First-principles data

| Crystal | Space group | Method | Calculated band gap [eV] |
|---|---|---|---|
| BeSiP2 | No. 115 | hybrid DFT (HSE06) | 1.7 |
| Sr4Fe3PtO12 (strontium iron platinum oxide) | No. 229 | DFT (PBE) | 0.0 |